Simulation summary

Compound, Space group, Method, Remark, Result
Na5Br4Cl, Immm, r2SCAN+rVV10, -, effective mass of holes in the a direction 0.84 m_e; b-axis hole effective mass 3.0 m_e
KGdSiTe4, P21, r2SCAN+rVV10 shifted to the HSE06 gap, -, refractive index at 589 nm normal to the ab plane 2.82; refractive index along the b axis at 589 nm 3.19; na(589 nm) 3.24
Hf4RhGa, I422, DFT (r2SCAN), "metallic, and in good metals electrons carry most of the heat", "Pugh's ratio B/G 2.82; longitudinal sound velocity 4.00 km s⁻¹; transverse elastic wave velocity vt 1.96 km s⁻¹; average speed of sound 2.21 km s⁻¹; characteristic Debye temperature Θ 245 K; κL,min 0.61 W/m·K"
ScRhCuSi2, I-4m2, DFT (r2SCAN), -, dNN(Si–Si) 2.29 Å; first-neighbor distance r(Cu–Si) 2.36 Å; first-neighbor distance r(Rh–Si) 2.36 Å; first-neighbor distance r(Sc–Si) 2.96 Å
Rh2Zn4GeSi, P-6m2, DFT (r2SCAN), -, reflectivity (450 nm) 54 %; reflectivity (550 nm) 46 %; reflectivity (633 nm) 45 %; reflectivity (650 nm) 45 %
Sr5In4, C2/m, DFT (r2SCAN), -, Drude plasma frequency 2.18 eV; rms Fermi velocity ⟨v_F²⟩^(1/2) 3.09 ×10⁵ m/s; λ × ρ0 34.6 ×10⁻¹⁶ Ω m²; smallest intraband plasma frequency 1.56 eV; plasma frequency along the direction where it is highest 2.79 eV; product of bulk resistivity and mean free path (ρ0λ) along the optimal axis 21.7 ×10⁻¹⁶ Ω m²
Cu2MnCr3S8, Pmna, DFT (r2SCAN), -, E_f -0.88 eV per atom
K4InNp3S8, R-3m, r2SCAN+rVV10, -, total magnetic moment per atom 0.75 Bohr magnetons per atom
CaCuF5, P21/c, DFT (r2SCAN), -, electron m* (∥ c) 1.9 m_e; effective electron mass in the b direction 40 m_e
Ba2NpVO6, C2/m, r2SCAN+U, -, first-neighbor distance r(V–O) 2.00 Å; first-neighbor distance r(Np–O) 2.08 Å; first-neighbor distance r(Ba–O) 2.92 Å
Y8GeSb5, I-4, r2SCAN+rVV10, -, ρλ figure of merit along the worst transport axis 47.1 ×10⁻¹⁶ Ω m²; degree of spin polarization of the current 75 %
PbV2(P2O7)2, P-1, r2SCAN+U, -, shear modulus 42.6 GPa; Young's modulus of elasticity 108 GPa; Poisson's ratio 0.27; ρ 4.17 g/cc; K 70.4 GPa; Ranganathan–Ostoja-Starzewski anisotropy index 1.9
LaCo4Ga8, I4/mmm, DFT (r2SCAN), -, avg. Bader vol. (La) 20.2 Å3; avg. Bader vol. (Co) 13.2 Å3; avg. Bader vol. (Ga) 15.2 Å3
La2MgZnS5, Cmc21, r2SCAN shifted to the HSE06 gap, -, na(589 nm) 2.71; refractive index along the b axis at 589 nm 2.69; refractive index at 589 nm for light polarized along c 2.70
LaCdTl, P63/mmc, DFT (r2SCAN), -, Drude plasma frequency 3.04 eV; rms Fermi velocity ⟨v_F²⟩^(1/2) 4.45 ×10⁵ m/s; λ × ρ0 25.6 ×10⁻¹⁶ Ω m²; smallest intraband plasma frequency 2.95 eV; plasma frequency along the direction where it is highest 3.22 eV; product of bulk resistivity and mean free path (ρ0λ) along the optimal axis 21.4 ×10⁻¹⁶ Ω m²
RbH2SI, Pmma, r2SCAN+rVV10, -, formation energy relative to the convex hull 34 meV per atom; atomisation energy per atom 2.76 eV per atom; ρ 2.66 g/cc; formation energy per atom including spin-orbit coupling -0.750 eV per atom
Ni, R-3m, DFT (r2SCAN), -, average Bader charge of Ni 0.00 e
Cs2NbTe3, Cmcm, r2SCAN+rVV10, -, CBM effective mass 2.60 m_e
ScZrPt2Sn2, R3m, DFT (r2SCAN), -, unscreened Drude plasma energy 2.66 eV; minimum Drude plasma frequency over polarization directions 2.34 eV; lowest plasmon frequency 13.76 eV; solar absorptance αs (opaque) 59 %; visible light transmission (VLT) through a 10 nm film 27 %; width of the energy range where the principal components of Re ε differ in sign 0.00 eV
NaSrIrH6, F-43m, r2SCAN shifted to the HSE06 gap, -, zero-frequency electronic refractive index 1.90; high-frequency dielectric constant ε∞ 3.60; optical constant n at 589 nm 1.94; constringence 32; absorption threshold for vertical transitions at α = 1 μm⁻¹ 5.15 eV; calculated excess of the optical onset over the energy gap 0.40 eV
Ag2MnSb2S6, C2/m, DFT (r2SCAN), "metallic, and in good metals electrons carry most of the heat", "Pugh's ratio B/G 2.40; longitudinal sound velocity 4.19 km s⁻¹; transverse elastic wave velocity vt 2.17 km s⁻¹; average speed of sound 2.42 km s⁻¹; characteristic Debye temperature Θ 261 K; κL,min 0.62 W/m·K"
LaMnSe3, P21/c, r2SCAN+rVV10, -, total magnetic moment per atom 0.00 Bohr magnetons per atom
VNiPt2, Pmmn, DFT (r2SCAN), -, "3d-projected electron count per V site in the occupied bands 3.8; vanadium 3d band centre (filled states only, Fermi level at zero) -2.56 eV; 3d-projected electron count per Ni site in the occupied bands 8.8; nickel 3d band centre (filled states only, Fermi level at zero) -1.74 eV; 5d-projected electron count per Pt site in the occupied bands 8.9; platinum 5d band centre (filled states only, Fermi level at zero) -4.26 eV"
YMg3Zn8, R3m, DFT (r2SCAN), -, unscreened Drude plasma energy 4.55 eV; minimum Drude plasma frequency over polarization directions 4.27 eV; lowest plasmon frequency 12.29 eV; quasi-static Q_LSPR (−ε1/ε2) at 633 nm 0.53; solar absorptance αs (opaque) 26 %; visible light transmission (VLT) through a 10 nm film 13 %